DD-PBE0 on HSE06 geometries run on monoclinic HfO2 [#14], W substitutional on Hf adjacent to a Si substitutional on Hf, charge -2, spin 1, about C1 symmetry, nucleus: W with 6 O at 2.02 to 2.24 Å, part of the defect and with the most spin (remark: transition-metal guests' couplings missed their lab check; may be spin-contaminated; the orbital term is left out, and may be large; the isotropic part lacks core polarization) finished: axial part b of the tungsten-183 hyperfine interaction (A∥ = a_iso + 2b) = 2.71 MHz